First-principles data

- Al3 Cu1 Ni2 in #123, Pd substitutional on Cu, on 1 of 4 sublattice sites: DFT (r2SCAN) density of states within about 0.4 eV of the Fermi level 0.305 states/eV per atom
- Cs2TcCl4I2 in I4/mmm: rev-vdW-DF2 density of states within about 0.4 eV of the Fermi level 0.869 states/eV per atom
- K2NiF4-type Sr₂RuO₄, P substitutional on Ru, on 1 of 5 sublattice sites: hybrid DFT (HSE06) (remark: doubtful: the average over energy may be far from the value at the Fermi level itself, and can even change the other way) density of states within about 0.4 eV of the Fermi level 0.151 states/eV per atom
- C1 Ru3 Zr1 in #221: hybrid DFT (HSE06) density of states within about 0.4 eV of the Fermi level 0.217 states/eV per atom
- GdIr2Si2 in I4/mmm, As substituting for Si, 1 in 10: DFT-PBEsol (remark: not the ground state) density of states within about 0.4 eV of the Fermi level 0.404 states/eV per atom, spin polarisation near the Fermi level -14.00 %, net spin moment of the cell 35.2 μB, largest spin moment on one atom 6.980 μB
- Al3 C2 N1 Ti6 in #182: DFT-PBEsol density of states within about 0.4 eV of the Fermi level 0.401 states/eV per atom, energy of mixing from Ti2AlN and Ti2AlC in the P63/mmc structure -11.77 meV/atom
- Mo1 N6 Ta2 W3 in #156, neutral N vacancy (next to 4 W), 48-site supercell: WC density of states within about 0.4 eV of the Fermi level 0.573 states/eV per atom
- S3 Se1 W6 in #38: optB88-vdW density of states within about 0.4 eV of the Fermi level 0.732 states/eV per atom
- Ca6 O8 Ta1 in #139: DFT-PBEsol density of states within about 0.4 eV of the Fermi level 0.291 states/eV per atom
- C3 N2 Zr8 in #12, O substitutional on C (site 2 of 2), on 1 of 6 sublattice sites: DFT (r2SCAN) density of states within about 0.4 eV of the Fermi level 0.435 states/eV per atom
- Mo1 Rh2 in #62, Fe substitutional on Rh (site 1 of 2), on 1 of 16 sublattice sites: HSEsol density of states within about 0.4 eV of the Fermi level 0.413 states/eV per atom
- Hf5Ga2N3 in R-3m: BEEF-vdW density of states within about 0.4 eV of the Fermi level 0.333 states/eV per atom